Computed values

Ru2CoAl3 [Fmmm], Zn substituting for Al (next to 2 Co and 6 Ru), 1 in 12 | HSE06 (remark: doubtful: it includes the strain energy of another functional's geometry) | substitution energy E_sub 2.01 eV
TiTaNbIr (110) [F-43m], 11.2 Å thick | LDA | E_vac − EF 4.16 eV
Nb₃WCN₃ [P3m1], B substitutional on N (site 1 of 3), 1/12 substitution | r2SCAN | D(E) averaged from about 0.4 eV below to about 0.4 eV above EF 0.235 states/eV per atom
GeSeTe [Pmm2], sheet, 5 layers | r2SCAN+rVV10 | D(E) averaged from about 0.2 eV below to about 0.2 eV above EF 0.272 states/eV per atom